| Formula | Space group | System | lab value | Method | Remark | Result |
|---|---|---|---|---|---|---|
| HfMnBi2S6 | P2_1/c | - | - | PET-OMat, harmonic, on a structure that the potential relaxed and DFT didn't | - | lowest Γ-point optical phonon frequency from a machine-learned potential (negative if imaginary) 8 cm-1; highest zone-centre mode wavenumber from an ML force field neglecting LO/TO splitting 337 cm-1; minimum phonon frequency over cell-doubling q-points with a machine-learned interatomic potential (negative values denote imaginary frequencies) -20 cm-1; frequency of the most unstable phonon mode with a machine-learned interatomic potential (negative, or 0 if all modes are stable) -20 cm-1; maximum phonon frequency (machine-learning potential) 338 cm-1 |
| Al5In4Be4LiSi6N20(120) surface | Pc | - | - | r²SCAN | may be polar | surface energy σ 2.04 J m⁻² |
| Au3YS3 | P2/c | - | - | r2SCAN+rVV10 | - | D_calc 7.74 g cm⁻³; cohesive energy Ec 4.43 eV atom⁻¹ |
| PbO2 (lead dioxide) | P4_2/nmc | - | PbO2 (β, P42/mnm): optical gap 1.7 eV | r²SCAN | - | computed VBM–CBM gap 0.00 eV |
| Ni2LiB2 | P4/mbm | - | - | PBEsol | - | cell volume per atom 8.2 Å3/atom |
| CdTh5As4 | R-3m | - | - | r2SCAN+rVV10 | - | D_calc 9.39 g cm⁻³; energy above the convex hull of competing phases 79 meV per atom; cohesive energy Ec 5.77 eV atom⁻¹; electronic density of states at the Fermi level N(EF) 0.56 per eV per atom |
| Li2Y2FeS5 | Cm | - | - | r²SCAN | the magnetic order is undecided | magnetic moment per atom 0.00 μ_B/atom |
| Ta3N4 | Cmmm | - | - | r²SCAN | - | enthalpy of formation -1.16 eV atom⁻¹ |
| Al8Fe4La | I4/mmm | double counting: fixed, kelvin: 600 | - | PBEsol+DMFT at 600 K with a fixed double counting, paramagnetic | - | DMFT bandgap Eg in the PM phase 0.0 eV; mass renormalisation factor within DMFT 3.00; coefficient of the T-linear electronic heat capacity per formula unit in DMFT 128.4 mJ/(mol K²); long-time local moment from DMFT 1.20 Bohr magnetons; instantaneous local moment (DFT+DMFT) 2.03 Bohr magnetons |
| NiSi3 | P-3m1 | - | - | r²SCAN | - | magnetic moment per atom 0.00 μ_B/atom |
| In3Pd2Co | P-3m1 | - | - | PBEsol | - | D_calc 10.40 g cm⁻³; electronic density of states at the Fermi level N(EF) 0.61 per eV per atom |
| Zn3Fe2Al4Te12 | P1 | - | - | r2SCAN+rVV10 | - | computed VBM–CBM gap 0.75 eV |
| D8m Cr5Si3(001) surface | - | - | - | r²SCAN | - | surface energy σ 1.84 J m⁻² |
| CuFeSe2 (copper iron selenide) | P-42m | - | CuFeSe2 (eskebornite, Pm-3m): density 5.44 g/cm³ (calculated from X-ray cell) | r²SCAN | - | D_calc 5.58 g cm⁻³; cohesive energy Ec 3.66 eV atom⁻¹ |
| Cu3Sb2 | P4/nmm | - | - | r2SCAN+rVV10 | - | magnetic moment per atom 0.00 μ_B/atom |
| Be2Co3V | Cmmm | - | - | r²SCAN | - | enthalpy of formation -0.20 eV atom⁻¹ |
| SnHf2O6 | P4_2/mnm | - | - | r2SCAN+rVV10 | - | enthalpy of formation -3.17 eV atom⁻¹ |
| Sc2IrO5 | C2/c | - | - | r²SCAN | - | cell volume per atom 11.7 Å3/atom |
| TiFeAsSe2 | P2_1/m | - | - | r2SCAN+rVV10 | - | D_calc 5.85 g cm⁻³; energy above the convex hull of competing phases 70 meV per atom; cohesive energy Ec 4.43 eV atom⁻¹; electronic density of states at the Fermi level N(EF) 0.46 per eV per atom |
| IrLiS2 | P-3m1 | - | - | r2SCANh | - | cell volume per atom 15.8 Å3/atom |
| LaSr2O3 | P-3m1 | - | - | r²SCAN | - | cell volume per atom 17.1 Å3/atom |
| Pd2Fe3NaO9 | R-3c | - | - | r2SCAN+U | - | G 68 GPa; E 182 GPa |
| Mn9Fe | C2/m | - | - | r²SCAN | - | enthalpy of formation 0.02 eV atom⁻¹ |
| Ge3MoO6 | R-3 | - | - | r2SCAN+U | - | maximum local moment m_max 1.70 Bohr magnetons; net magnetization 0.00 T; energy gain of the FM state over the most stable alternative spin configuration -7 meV per magnetic atom |
| HfNi3O5 | P-1 | - | - | r2SCAN+U | - | magnetic moment per atom 0.00 μ_B/atom |
| GdSc3O6 | P21/c | - | - | r²SCAN | - | cell volume per atom 12.3 Å3/atom |
| PdNi3Sb3 | Cmcm | - | - | r2SCAN+rVV10 | - | enthalpy of formation -0.23 eV atom⁻¹ |
| InRhRuSb4 | P2_1/c | - | - | r²SCAN | - | magnetic moment per atom 0.00 μ_B/atom |
| CaMgBe4P4 | I-4m2 | - | - | HSE06 | - | computed direct band gap 1.59 eV |
| CrMgCuTe3 | Pmmm | - | - | r2SCAN+rVV10 | - | maximum local moment m_max 3.51 Bohr magnetons; net magnetization 0.00 T; absolute DOS spin polarization at EF 0.00 %; energy gain of the FM state over the most stable alternative spin configuration -122 meV per magnetic atom |
| AlTi3P4 | P6_3/mmc | - | - | r2SCAN+rVV10 | - | cell volume per atom 15.6 Å3/atom |
| CoFe3Y4B4 | P-42m | - | - | PBEsol | - | bulk modulus B 66 GPa |